[DFT (r2SCAN)] Sc4Sb2AsTe (#65), keeping the Sc4Bi2AsTe lattice (remark: without LO-TO splitting): maximum zone-center phonon frequency (no LO-TO splitting) = 244 1/cm
[PET-OMAD-S (machine-learned potential)] MgGeN2 (#166) (remark: without LO-TO splitting): maximum zone-center phonon frequency (no LO-TO splitting) = 674 1/cm
[hybrid DFT (HSE06)] MoCo (#51) (remark: without LO-TO splitting): maximum zone-center phonon frequency (no LO-TO splitting) = 264 1/cm
[EAM (force field)] Zr2WTa3 (#166) (remark: doubtful: it relaxed to a cell whose proportions differ from the given one's by over 8%; without LO-TO splitting): maximum zone-center phonon frequency (no LO-TO splitting) = 224 1/cm
[PET-OMat-S (machine-learned potential)] NbWIrO9 (#156) (remark: without LO-TO splitting): maximum zone-center phonon frequency (no LO-TO splitting) = 960 1/cm
[PET-OMat-S (machine-learned potential)] Co3Cd2B2 (#65) (remark: without LO-TO splitting): maximum zone-center phonon frequency (no LO-TO splitting) = 818 1/cm
[PET-OMAD-S (machine-learned potential)] GaAl3SbAs3 (#160), -1.2% [1-100] uniaxial strain (remark: without LO-TO splitting): maximum zone-center phonon frequency (no LO-TO splitting) = 358 1/cm
[hybrid DFT (HSE06)] HgZnCdSe3 (#9) (remark: without LO-TO splitting): maximum zone-center phonon frequency (no LO-TO splitting) = 204 1/cm
[DFT (r2SCAN)] LiAgIn2S4 (#82), keeping the LiAgGa2S4 lattice (remark: without LO-TO splitting): maximum zone-center phonon frequency (no LO-TO splitting) = 488 1/cm
[SevenNet-0 (machine-learned potential)] CaY2InS (#123), keeping the CaLa2InS lattice (remark: without LO-TO splitting): maximum zone-center phonon frequency (no LO-TO splitting) = 371 1/cm
[hybrid DFT (HSE06)] Heusler MnCo2Ge (remark: without LO-TO splitting): maximum zone-center phonon frequency (no LO-TO splitting) = 279 1/cm
[DFT (PBEsol)] Gd2MnFe2 (#71) (remark: without LO-TO splitting): maximum zone-center phonon frequency (no LO-TO splitting) = 229 1/cm
[DFT (PBEsol)] CaTiF6 (#225) (remark: without LO-TO splitting): maximum zone-center phonon frequency (no LO-TO splitting) = 645 1/cm
[DFT (PBEsol)] Na2CsNbO4 (#121) (remark: without LO-TO splitting): maximum zone-center phonon frequency (no LO-TO splitting) = 798 1/cm
[DFT (r2SCAN)] Ba2HfPdO6 (#225) (remark: without LO-TO splitting): maximum zone-center phonon frequency (no LO-TO splitting) = 765 1/cm
[hybrid DFT (HSE06)] ZrNiSi2 (P4/nmm) (remark: without LO-TO splitting): maximum zone-center phonon frequency (no LO-TO splitting) = 380 1/cm
[DFT (LDA)] Zr3TaN (#221) (remark: without LO-TO splitting): maximum zone-center phonon frequency (no LO-TO splitting) = 553 1/cm
[PET-OMat-S (machine-learned potential)] RhPt (I41/amd) (remark: without LO-TO splitting): maximum zone-center phonon frequency (no LO-TO splitting) = 208 1/cm
[PET-OMat-S (machine-learned potential)] Sn3SiGe4 (#8), -1.5% [001] uniaxial strain (remark: without LO-TO splitting): maximum zone-center phonon frequency (no LO-TO splitting) = 321 1/cm
[PET-MAD-S 1.6 (machine-learned potential)] Na3PSe4 (Pmn21), on the lattice of Ag3PSe4 (remark: without LO-TO splitting): maximum zone-center phonon frequency (no LO-TO splitting) = 464 1/cm
[DFT (r2SCAN)] Sc4HfTiIn6 (#139), (001)-plane biaxial strain: +0.75% (remark: without LO-TO splitting): maximum zone-center phonon frequency (no LO-TO splitting) = 243 1/cm
[GFN1-xTB (tight binding)] Sn2GeSi (#5), +1.2% [100] uniaxial strain (remark: without LO-TO splitting): maximum zone-center phonon frequency (no LO-TO splitting) = 450 1/cm
[DFT (LDA)] ScI3 (#148), (0001)-plane biaxial strain: -1.5% (remark: without LO-TO splitting): maximum zone-center phonon frequency (no LO-TO splitting) = 270 1/cm
[MACE-MPA-0+D3(BJ) (machine-learned potential)] Cs2BaMgI2Br4 (#139) (remark: without LO-TO splitting): maximum zone-center phonon frequency (no LO-TO splitting) = 226 1/cm
[DFT (r2SCAN)] SrMgAu2Si2 (#164) (remark: without LO-TO splitting): maximum zone-center phonon frequency (no LO-TO splitting) = 277 1/cm
[DFT (PBEsol)] Cd2GeSiAs4 (#82) (remark: without LO-TO splitting): maximum zone-center phonon frequency (no LO-TO splitting) = 371 1/cm
[CHGNet 0.3.0 (machine-learned potential)] Zr5Ru3 (P4/mmm) (remark: without LO-TO splitting): maximum zone-center phonon frequency (no LO-TO splitting) = 172 1/cm
[GFN1-xTB (tight binding)] WSe3 (#204), (001)-plane biaxial strain: -3% (remark: without LO-TO splitting): maximum zone-center phonon frequency (no LO-TO splitting) = 325 1/cm
[DFT (PBEsol)] Nb3Mo3RuIr (#25) (remark: without LO-TO splitting): maximum zone-center phonon frequency (no LO-TO splitting) = 322 1/cm
[DFT (r2SCAN)] Ca2Rh3Ni (#166), -1% [1-100] uniaxial strain (remark: without LO-TO splitting): maximum zone-center phonon frequency (no LO-TO splitting) = 260 1/cm
[DFT (PBEsol)] Al4BNP4 (#160) (remark: without LO-TO splitting): maximum zone-center phonon frequency (no LO-TO splitting) = 709 1/cm
[hybrid DFT (HSE06)] LaCo2B2 (#139), (001)-plane biaxial strain: -3% (remark: without LO-TO splitting): maximum zone-center phonon frequency (no LO-TO splitting) = 653 1/cm